Computed values

Compound & Space group & Case & Theory & Remark & Specific surface energy [J m⁻²] \\
\hline
InAg$_2$ScO$_4$ & P$\bar{3}$m1 & (11$\bar{2}$0) surface, thickness t = 8.1 Å & DFT-LDA & doubtful: it includes the strain energy of another functional's geometry & 1.28 \\
Au$_2$PtMg$_3$ & P4/mmm & (110) surface, thickness t = 6.7 Å & GGA-PBEsol & - & 1.08 \\